First-principles data

alpha-Y2Si2O7 (P-1) (-0.5% uniaxial strain along [001]) was studied in DFT-PBEsol, where its static k value equals 14.

Within LC-ωPBE, Sn2HfS2Se4 (Cm, #8) (+2.4% uniaxial strain parallel to [010]) is found to have a calculated bandgap energy of 5.8 eV.

Within evGW0@r2SCAN, ZrSeTe (I212121) (+1% uniaxial strain along [010]) is found to have a calculated Eg^dir of 2.748 eV and a median energy of optical transitions of 5.144 eV.

Ni3Zr2 (Cmce, #64) was studied in OFR2, where its formation energy per atom equals -0.4 eV/atom.